Q: What does LDA give for AuCu2GaHf4 (space group #166) (remark: doubtful: it includes the strain energy of another functional's geometry)?
A: The energy of formation is -0.26 eV per atom.

Q: What does r2SCAN give for Mo2Ta2W3 (space group #166) (-2% biaxial strain in the (0001) plane)?
A: The density of states within about 0.2 eV of the Fermi level is 0.341 states/eV per atom, the energy relative to the unstrained cell is 15.23 meV/atom and the mean in-plane stress, positive in tension is -7.669 GPa.

Task: estimate the r2SCAN result for Ga5Al3N8 (space group R3m).
Answer: mean electron mass 0.25 electron masses

Task: estimate the r2SCAN result for famatinite Cu3S4Sb (+1% uniaxial strain along [001], other dimensions held).
Answer: density of states within about 0.2 eV of the Fermi level 0.150 states/eV per atom, energy relative to the unstrained cell 0.480 meV/atom and uniaxial stress, positive in tension 0.984 GPa

Task: estimate the SCAN result for AlPt2Ti (space group #123).
Answer: volume 14.3 Å³ per atom

Q: What does PBEsol give for Fe11Si5 (space group #221)?
A: The theoretical band gap is 0.00 eV.

Q: What does OFR2 give for V5W2 (space group #166)?
A: The density of states within about 0.2 eV of the Fermi level is 1.242 states/eV per atom.

Q: What does PBEsol give for Ta2Si (space group I4/mmm)?
A: The elastic constant C13 is 129.0 GPa, the elastic constant C33 is 420.0 GPa, the elastic constant C44 is 84.93 GPa, the Poisson's ratio (Hill average) is 0.295, the longitudinal speed of sound in a polycrystal is 5.044 km/s and the transverse speed of sound in a polycrystal is 2.719 km/s.